Computed values

crystal & system & functional & remark & result \\
\hline
orthorhombic Hf0.5Zr0.5O2 between W(001) electrodes with 6.0 more O per nm² & O atom (bonded to 2 Zr at 2.10 to 2.33 Å and 2 Hf at 2.15 to 2.20 Å; 4.1 Å into the orthorhombic Hf0.5Zr0.5O2 from the electrode's outer plane that the polarization points towards) in a stack & LAK ΔSCF on r2SCAN geometries & atoms' shifts narrowly missed their lab check; one small model of the interface; the stack has a lower, rebuilt form; the oxide's binding energies are probably too high & XPS binding energy of O 1s with respect to the Fermi level, calibrated to a single experimental line 530.99 eV \\
clean (0001)-oriented α-Al₂O₃ surface & O atom (bonded to N, and to Al of the surface) of intact adsorbed N2O, coverage 0.73 × 10¹⁴ cm⁻² & HSE06 ΔSCF on r2SCAN+rVV10 geometries & less sure, as electrons probably drifted into a level that the hole pulls down & O 1s core-level binding energy (CLBE, from the surface's pre-adsorption vacuum level, aligned to one measured peak) 541.78 eV; O 1s chemical shift referenced to the substrate's own O 1s line 6.55 eV \\
hydroxylated α-cristobalite SiO₂(101) (single silanols, 4.9 OH/nm²) & surface O atom (bonded to H and Si, and to Zr of the adsorbate; level with the adsorbate-free surface's top heavy atom) beside intact adsorbed ZrI4, coverage 0.61 × 10¹⁴ cm⁻² & r2SCAN ΔSCF on r2SCAN+rVV10 geometries & its lab check passed, but had no case like this & O 1s core-level binding energy (CLBE, from the surface's pre-adsorption vacuum level, aligned to one measured peak) 539.00 eV; O 1s chemical shift referenced to the substrate's own O 1s line 1.02 eV; initial-state contribution to the O 1s core-level shift relative to the substrate peak 1.23 eV; final-state contribution to the O 1s core-level shift relative to the substrate peak -0.21 eV \\
monoclinic HfO₂(010) slab contacted on both sides by TiN(001), with a surplus of 3.7 O atoms nm⁻² & O atom (bonded to 1 Al at 1.87 Å, 2 Hf at 2.08 to 2.56 Å and 1 Ti at 2.08 Å; bonded to the added Al; 2.0 Å into the monoclinic HfO2(010) from the electrode's outer plane) at Al on N's site (2.4 Å into the monoclinic HfO2(010) from the electrode's outer plane) in a stack & PBEsol ΔSCF on r2SCAN geometries & atoms' shifts narrowly missed their lab check; one small model of the interface; includes a wider rearrangement of the stack; atoms move off their sites; the oxide's binding energies are probably too high & XPS binding energy of O 1s with respect to the Fermi level, calibrated to a single experimental line 531.17 eV \\
clean (1̄11) face of ZrO₂ in the monoclinic phase & O atom (in ClMoO2; bonded to Mo, and to Zr of the surface; one of 2 alike) of the adsorbed product of the step MoO2Cl2 → MoO2Cl* + Cl*, coverage 0.75 × 10¹⁴ cm⁻² & r2SCAN ΔSCF on r2SCAN+rVV10 geometries & its lab check passed, but had no case like this; the product may have lower forms & O 1s core-level binding energy (CLBE, from the surface's pre-adsorption vacuum level, aligned to one measured peak) 536.27 eV; O 1s chemical shift referenced to the substrate's own O 1s line 1.12 eV; initial-state contribution to the O 1s core-level shift relative to the substrate peak 1.28 eV; final-state contribution to the O 1s core-level shift relative to the substrate peak -0.16 eV \\
bare cubic TaN(100), distorted & O atom (bonded to H and C, and to Ta of the surface; donating an H bond to O) of intact adsorbed acetylacetone (enol), coverage 0.65 per nm² & RPBE ΔSCF on r2SCAN+rVV10 geometries & its lab check passed, but had no case like this; the thin slab distorts; the surface is metastable, as it has a lower form; the slab is probably too thin, so it may be 0.4 eV off; at best metastable, as a reacted form is lower & Fermi-referenced O 1s XPS binding energy calibrated to a single measured peak 533.08 eV \\
clean (1̄11) face of HfO₂ in the monoclinic phase & O atom (bonded to C, and to Hf of the surface) of intact adsorbed HCOOH, coverage 0.76 × 10¹⁴ cm⁻² & HSE06 ΔSCF on r2SCAN+rVV10 geometries & its lab check passed, but had no case like this; at best metastable, as a reacted form is lower & O 1s core-level binding energy (CLBE, from the surface's pre-adsorption vacuum level, aligned to one measured peak) 536.32 eV; O 1s chemical shift referenced to the substrate's own O 1s line 0.83 eV \\
clean Ta(110) & O atom (in C2H5O; bonded to C, and to 3 Ta of the surface) of reacted EtOH (split into C2H5O (on Ta) and H (on Ta)), coverage 0.81 × 10¹⁴ cm⁻² & r2SCAN ΔSCF on r2SCAN+rVV10 geometries & other products may be lower & Fermi-referenced O 1s XPS binding energy calibrated to a single measured peak 532.29 eV \\
hydroxylated rutile SnO2(110), with 4.7 terminal OH and 4.7 bridging OH per nm² & surface O atom (bonded to H and 2 Sn; donating an H bond to O; 0.7 Å below the surface's top heavy atom; one of 6 alike) & HSE06 ΔSCF on r2SCAN+rVV10 geometries & its lab check passed, but had no case like this & O 1s binding energy (referenced to the vacuum level, calibrated to one measured line) 537.33 eV; O 1s chemical shift referenced to the substrate's own O 1s line 1.29 eV \\
amorphous HfO2 on monolayer WSe2 & mean line of the regular O atoms inside the amorphous HfO2 in a stack & r2SCAN ΔSCF on HSE06+D3(BJ) geometries & one small model of the interface & core-level O 1s binding energy (from the valence band maximum of monolayer WSe2, calibrated to one measured line) 529.91 eV \\
a-HfO₂ with W(110) top and bottom electrodes & mean line of the regular O atoms 3 to 5.5 Å from the metal in the amorphous HfO2 in a stack & PBEsol ΔSCF on r2SCAN geometries & one small model of the interface; the stack has a lower, rebuilt form; the oxide's binding energies are probably too high & XPS binding energy of O 1s with respect to the Fermi level, calibrated to a single experimental line 530.87 eV \\
Mo(110) with half a monolayer of O adsorbed at three-fold hollows in a (2×1) pattern & surface O atom (bonded to 3 Mo, and to Hf of the adsorbate; 0.2 Å above the adsorbate-free surface's top heavy atom; one of 2 alike) beside intact adsorbed HfI4, coverage 0.89 × 10¹⁴ cm⁻² & RPBE ΔSCF on r2SCAN+rVV10 geometries & its lab check passed, but had no case like this & Fermi-referenced O 1s XPS binding energy calibrated to a single measured peak 530.96 eV \\
hydroxylated wurtzite ZnO(0001) with a bridging OH density of 5.6 × 10¹⁴ cm⁻² & surface O atom (bonded to 2 H and Zn; donating an H bond to Br, donating an H bond to O; 0.6 Å above the adsorbate-free surface's top heavy atom) beside reacted HBr (split into Br (on Zn) and H (on O)), coverage 0.92 × 10¹⁴ cm⁻² & r2SCAN ΔSCF on r2SCAN+rVV10 geometries & its lab check passed, but had no case like this; the slab has an unscreened polarization field; the slab's own field lowers the top's lines by roughly 0.2 eV against the substrate's; other products may be lower & O 1s core-level binding energy (CLBE, from the surface's pre-adsorption vacuum level, aligned to one measured peak) 536.30 eV; O 1s chemical shift referenced to the substrate's own O 1s line 3.02 eV; initial-state contribution to the O 1s core-level shift relative to the substrate peak 1.27 eV \\
clean W(110) & O atom (bonded to H and C, and to W of the surface; donating an H bond to O) of intact adsorbed acetylacetone (enol), coverage 0.88 × 10¹⁴ cm⁻² & PBEsol ΔSCF on r2SCAN+rVV10 geometries & its lab check passed, but had no case like this & Fermi-referenced O 1s XPS binding energy calibrated to a single measured peak 532.91 eV \\
In₂O₃(111) (bixbyite, hydroxylated, bridging OH: 3.4 nm⁻²) & O atom (in ClMoO2; bonded to Mo, and to In of the surface; one of 2 alike) of the adsorbed product of the step O-H* + MoO2Cl2 → O-MoO2Cl* + HCl, coverage 0.56 × 10¹⁴ cm⁻² & PBEsol ΔSCF on r2SCAN+rVV10 geometries & its lab check passed, but had no case like this; the product may have lower forms; less sure, as electrons probably drifted into a level that the hole pulls down & O 1s core-level binding energy (CLBE, from the surface's pre-adsorption vacuum level, aligned to one measured peak) 535.91 eV; O 1s chemical shift referenced to the substrate's own O 1s line 1.85 eV \\
TiN(100) (clean surface) & O atom (in CH3O2S; bonded to S, and to Ti of the surface; one of 2 alike) of reacted MeSO3H (split into CH3O2S (on Ti) and OH (on Ti)), coverage 0.86 × 10¹⁴ cm⁻² & RPBE ΔSCF on r2SCAN+rVV10 geometries & its lab check passed, but had no case like this; other products may be lower & Fermi-referenced O 1s XPS binding energy calibrated to a single measured peak 532.05 eV \\
Al2O3/SiO2 on Si(001) & mean line of the regular O atoms inside the amorphous SiO2 on the channel's upper face in a stack & PBEsol ΔSCF on HSE06 geometries & one small model of the interface & O 1s core-electron binding energy (CEBE) from the Si VBM, anchored to one measured line 532.70 eV \\
amorphous InGaZnO4 with 6.9 OH per nm² & surface O atom (bonded to 2 Zn, and to Hf of the adsorbate; 0.2 Å below the adsorbate-free surface's top heavy atom) beside the adsorbed product of the step O-H* + O-HfCl3* → (O)2HfCl2* + HCl (earlier: HfCl4 binds at O-H and loses Cl as HCl), coverage 0.86 per nm² & HSE06 ΔSCF on r2SCAN+rVV10 geometries & its lab check passed, but had no case like this; one small patch, and a learned potential made the glass; the surface is metastable, as it has a lower form; the product may have lower forms & O 1s core-level binding energy (CLBE, from the surface's pre-adsorption vacuum level, aligned to one measured peak) 535.14 eV; O 1s chemical shift referenced to the substrate's own O 1s line 0.61 eV \\
unpassivated silicon (100) in the p(2×2) tilted-dimer structure & O atom (bonded to H and C) of intact adsorbed HCOOH, coverage 0.85 × 10¹⁴ cm⁻² & HSE06 ΔSCF on r2SCAN+rVV10 geometries & at best metastable, as a reacted form is lower & O 1s core-level binding energy (CLBE, from the surface's pre-adsorption vacuum level, aligned to one measured peak) 537.06 eV \\
hydroxylated (001) surface of anatase TiO₂ with 4.7 terminal OH groups per nm² & surface O atom (bonded to Ti, and to Ti of the adsorbate; 0.3 Å below the adsorbate-free surface's top heavy atom) beside the adsorbed product of the step O-Ti(OiPr)3* + O3 → O-Ti(OiPr)2(OCMe2-OOOH)* (earlier: Ti(OiPr)4 binds at O-H and loses OiPr as iPrOH), coverage 0.78 × 10¹⁴ cm⁻² & HSE06 ΔSCF on r2SCAN+rVV10 geometries & its lab check passed, but had no case like this; the real surface's full reconstruction is left out; the product may have lower forms & O 1s core-level binding energy (CLBE, from the surface's pre-adsorption vacuum level, aligned to one measured peak) 535.46 eV; O 1s chemical shift referenced to the substrate's own O 1s line -0.30 eV \\
bare Ru(0001) & O atom (bonded to H and C, and to Ru of the surface) of intact adsorbed EtOH, coverage 0.99 per nm² & PBEsol ΔSCF on r2SCAN+rVV10 geometries & - & Fermi-referenced O 1s XPS binding energy calibrated to a single measured peak 532.86 eV \\
Si0.5Ge0.5(100)-(2×1), with one H on each dimer atom & O atom (bonded to 2 O) of intact adsorbed O3, coverage 0.82 per nm² & PBEsol ΔSCF on r2SCAN+rVV10 geometries & one random arrangement of the alloy; at best metastable, as a reacted form is lower; a bond of the surface opens; less sure, as electrons probably drifted into a level that the hole pulls down & O 1s core-level binding energy (CLBE, from the surface's pre-adsorption vacuum level, aligned to one measured peak) 538.13 eV \\
O-covered Ir(111) (0.25 ML, fcc sites, 2×2) & surface O atom (bonded to Ir, and to Hf of the adsorbate; 0.8 Å above the adsorbate-free surface's top heavy atom) beside reacted HfI4 (split into HfI3 (on Ir and O) and I (on Ir)), coverage 0.98 × 10¹⁴ cm⁻² & PBEsol ΔSCF on r2SCAN+rVV10 geometries & its lab check passed, but had no case like this; other products may be lower & Fermi-referenced O 1s XPS binding energy calibrated to a single measured peak 529.29 eV \\
amorphous Al2O3 between Mo(110) electrodes & O atom (bonded to 3 Al at 1.76 to 1.82 Å; 4.9 Å into the amorphous Al2O3 from the electrode's outer plane) in a stack & PBEsol ΔSCF on r2SCAN geometries & atoms' shifts narrowly missed their lab check; one small model of the interface; the stack has a lower, rebuilt form; the oxide's binding energies are probably too high & XPS binding energy of O 1s with respect to the Fermi level, calibrated to a single experimental line 532.14 eV \\